Simulation summary

Compound  Symmetry  Case  Method  Result
Sr2SeSO2  R3m, No. 160  -  r²SCAN  average electron effective mass 0.67 m₀
SrMn2As2  P-3m1, No. 164  -0.8% biaxial strain in the (0001) plane  GGA-PBE  magnetization M 0.00 μB/atom
VMoSeTe3  -  sheet  GGA-PBE  magnetization M 0.11 μB/atom
Co11Pd3  P3m1, No. 156  -2.4% biaxial strain in the (0001) plane  GGA-PBEsol  volume per atom 11.1 A^3/atom